First-principles data

Task: estimate the HISS result for WPd2Ag (P4/mmm).
Answer: bulk modulus 179 GPa

Task: estimate the HSE result for In2Ga2STe5 (No. 8).
Answer: computed VBM–CBM gap 0.66 eV

Task: estimate the GGA-PBEsol result for FrLi2AgS2 (No. 12) (remark: doubtful: the cell and its end members may not have kept one structure).
Answer: FrLi3S2–FrAg3S2 mixing energy (P-3m1 endmembers as reference) -21.19 meV per atom

Task: estimate the HSE result for a Se-for-Si substitution (Se_Si) in zinc metasilicate ilmenite (1/14 substitution).
Answer: computed width of the largest electronic gap close to E_F 4.123 eV and computed ε(lowest unoccupied) − ε(highest occupied) 4.123 eV

Task: estimate the GGA-PBEsol result for TlAlPo2 (I4/mcm).
Answer: mean atomic volume 31.6 A^3/atom

Task: estimate the GGA-PBEsol result for the (001) surface of rock-salt KBr (Fm-3m) (19.7 Å film).
Answer: specific surface energy 0.12 J/m²

Q: What does GGA-PBEsol give for Co3Cu (11-20) (No. 166) (thickness t = 4.9 Å)?
A: The total magnetic moment per atom is 1.28 μB per atom.

Q: What does HSE give for a neutral Pt-on-Ca antisite (Pt_Ca) (20-fold site) in Ca3Pt7Al2 (No. 12) (36-site supercell)?
A: The density of states within about 0.4 eV of the Fermi energy is 0.315 states/eV per atom.